Computed values

At the strained cells' stresses (r2SCAN) level, cubic ZrRuTe (zirconium ruthenium telluride) (F4̄3m, No. 216) (temperature: 900, bands: hse06, carriers: holes, doping: 19) shows a longitudinal modulus, as AMSET was given it of 240 GPa.
At the strained cells' stresses (r2SCAN) level, tetragonal Ag1 B2 Cu1 Se4 (I4̄, No. 82) (temperature: 900, bands: hse06, carriers: holes, doping: 19) shows a longitudinal modulus, as AMSET was given it of 134 GPa.
According to strained cells' stresses (r2SCAN+rVV10), tetragonal Ge1 Hg2 Te4 (I4̄, No. 82) (temperature: 600, bands: hse06, carriers: holes, doping: 19) has a longitudinal modulus, as AMSET was given it of 54 GPa.
At the strained cells' stresses (r2SCAN) level, orthorhombic distrontium germanide (Pnma, No. 62) shows a longitudinal modulus, as AMSET was given it of 54 GPa.
According to strained cells' stresses (r2SCAN+rVV10), monoclinic Bi1 Ga3 In1 K1 Na3 Sb15 (Pm, No. 6) has a longitudinal modulus, as AMSET was given it of 47 GPa.
At the strained cells' stresses (r2SCAN+rVV10) level, triclinic Ba1 Cu3 La1 Sb4 Th1 (P1, No. 1) shows a longitudinal modulus, as AMSET was given it of 136 GPa.
At the strained cells' stresses (r2SCAN) level, rhombohedral ordered Sn₀.₅Ge₀.₅Te (R3m, No. 160) (temperature: 600, bands: hse06, carriers: electrons, doping: 19) shows a longitudinal modulus, as AMSET was given it of 35 GPa.
According to strained cells' stresses (r2SCAN+rVV10), Mg6As3P (Ia-3) has a longitudinal modulus, as AMSET was given it of 99 GPa.
According to strained cells' stresses (r2SCAN), wurtzite cadmium telluride (temperature: 900, bands: hse06, carriers: electrons, doping: 19) has a longitudinal modulus, as AMSET was given it of 58 GPa.
At the strained cells' stresses (r2SCAN) level, Sc2Au3Sb3 (Imm2) (temperature: 300, bands: hse06, carriers: holes, doping: 19) shows a longitudinal modulus, as AMSET was given it of 128 GPa.
According to strained cells' stresses (r2SCAN+rVV10), tetragonal Tl₂In₂Ga₂Te₉ (thallium indium gallium telluride) (P4̄, No. 81) (temperature: 600, bands: hse06, carriers: electrons, doping: 19) has a longitudinal modulus, as AMSET was given it of 46 GPa.
At the strained cells' stresses (r2SCAN+rVV10) level, monoclinic AgCdInS₃ (silver cadmium indium sulfide) (Cm, No. 8) shows a longitudinal modulus, as AMSET was given it of 80 GPa.
According to strained cells' stresses (r2SCAN+rVV10), rhombohedral As1 Ga1 Ge1 Te1 (R3m, No. 160) (temperature: 300, bands: hse06, carriers: electrons, doping: 19) has a longitudinal modulus, as AMSET was given it of 61 GPa.
According to strained cells' stresses (r2SCAN+rVV10), AuSbTe (C2/c) (temperature: 600, bands: hse06, carriers: holes, doping: 19) has a longitudinal modulus, as AMSET was given it of 72 GPa.
At the strained cells' stresses (r2SCAN+rVV10) level, herzenbergite (tin monosulfide) (temperature: 300, bands: hse06, carriers: holes, doping: 19) shows a longitudinal modulus, as AMSET was given it of 62 GPa.
At the strained cells' stresses (r2SCAN) level, orthorhombic TlCuHfS₃ (thallium copper hafnium sulfide) (Pnma, No. 62) shows a longitudinal modulus, as AMSET was given it of 90 GPa.
At the strained cells' stresses (r2SCAN) level, AgCuSiTe3 (Cc) (temperature: 600, bands: hse06, carriers: holes, doping: 19) shows a longitudinal modulus, as AMSET was given it of 79 GPa.
At the strained cells' stresses (r2SCAN) level, rhombohedral La₃Au₃BiSb₃ (lanthanum gold bismuth antimonide) (R3c, No. 161) (temperature: 900, bands: hse06, carriers: holes, doping: 19) shows a longitudinal modulus, as AMSET was given it of 128 GPa.
At the strained cells' stresses (r2SCAN) level, Cu3VSe4 (P-43m) (temperature: 300, bands: hse06, carriers: electrons, doping: 19) shows a longitudinal modulus, as AMSET was given it of 71 GPa.
At the strained cells' stresses (r2SCAN) level, rhombohedral ScInS₂ (scandium indium sulfide) (R3̄m, No. 166) (temperature: 600, bands: hse06, carriers: holes, doping: 19) shows a longitudinal modulus, as AMSET was given it of 92 GPa.
According to strained cells' stresses (r2SCAN+rVV10), hexagonal NaBaBi intermetallic (P6̄2m, No. 189) has a longitudinal modulus, as AMSET was given it of 52 GPa.
According to strained cells' stresses (r2SCAN), monoclinic Cu2 Ge1 S3 Te1 Zn1 (Cm, No. 8) has a longitudinal modulus, as AMSET was given it of 117 GPa.
According to strained cells' stresses (r2SCAN), AgCuZn2Au2Si2Te8 (P-4) (temperature: 600, bands: hse06, carriers: holes, doping: 19) has a longitudinal modulus, as AMSET was given it of 83 GPa.
At the strained cells' stresses (r2SCAN) level, cubic LaPdBi intermetallic (F4̄3m, No. 216) (temperature: 300, bands: hse06, carriers: holes, doping: 19) shows a longitudinal modulus, as AMSET was given it of 122 GPa.
According to strained cells' stresses (r2SCAN+rVV10), rhombohedral TlScSe₂ (thallium scandium selenide) (R3̄m, No. 166) (temperature: 300, bands: hse06, carriers: electrons, doping: 19) has a longitudinal modulus, as AMSET was given it of 91 GPa.
At the strained cells' stresses (r2SCAN+rVV10) level, orthorhombic MgSb (magnesium antimonide) (Pbca, No. 61) (temperature: 300, bands: hse06, carriers: electrons, doping: 19) shows a longitudinal modulus, as AMSET was given it of 69 GPa.
At the strained cells' stresses (r2SCAN+U) level, orthorhombic Ba₂Cu₂O₅ (barium copper oxide) (Pna2₁, No. 33) shows a longitudinal modulus, as AMSET was given it of 68 GPa.
According to strained cells' stresses (r2SCAN+rVV10), tetragonal SrCaPbSe₃ (strontium calcium lead selenide) (I4mm, No. 107) (temperature: 600, bands: hse06, carriers: electrons, doping: 19) has a longitudinal modulus, as AMSET was given it of 90 GPa.
At the strained cells' stresses (r2SCAN) level, orthorhombic Cu2 Hg1 Si1 Te4 (Pmn2₁, No. 31) shows a longitudinal modulus, as AMSET was given it of 83 GPa.
At the strained cells' stresses (r2SCAN+rVV10) level, trigonal HgW₂Se₄ (mercury tungsten selenide) (P3̄m1, No. 164) (temperature: 600, bands: hse06, carriers: electrons, doping: 19) shows a longitudinal modulus, as AMSET was given it of 81 GPa.
According to strained cells' stresses (r2SCAN+rVV10), SrPb4Se5 (R-3m) has a longitudinal modulus, as AMSET was given it of 92 GPa.
At the strained cells' stresses (r2SCAN+U) level, K2Hg3NiO6 (R-3) (temperature: 600, bands: hse06, carriers: electrons, doping: 19) shows a longitudinal modulus, as AMSET was given it of 83 GPa.